Task: estimate the vdW-DF2 result for ordered Ta0.5Nb0.5Pt in C2/m, No. 12 (+2.4% isotropic strain within the (001) plane).
Answer: calculated band gap Eg 0.00 eV